An I dopant on a Te site in barium ditelluride [No. 140] (growth conditions most conducive to defect formation) was studied in r²SCAN+rVV10 with HSE06 band edges, where its formation energy with Fermi level at valence band top (charge +1) equals 1.08 eV, its formation energy with Fermi level at valence band top (charge 0) equals 1.23 eV and its formation energy with Fermi level at valence band top (charge -1) equals 1.80 eV.

Interstitial Cu in Be2PN3 [Cmc21] was studied in HSE06, where its transition level above valence band (+2/+1) equals 0.88 eV and its transition level below conduction band (+2/+1) equals 5.45 eV.

A Ga–Ga defect pair (Ga_Ge–Ga_Ge) in tetragonal germania was studied in HSE06, where its binding energy (positive if they attract) (Ga_Ge(0) + Ga_Ge(0) → Ga_Ge–Ga_Ge(0)) equals 0.24 eV, its binding energy (positive if they attract) (Ga_Ge(-1) + Ga_Ge(0) → Ga_Ge–Ga_Ge(-1)) equals 0.18 eV and its binding energy (positive if they attract) (Ga_Ge(-1) + Ga_Ge(-1) → Ga_Ge–Ga_Ge(-2)) equals -0.37 eV.

the (100) AlVO3 surface [No. 2] (terminated by O over O and AlV, from the bulk band edges) was studied in HSE06, where its ionization energy equals 5.70 eV.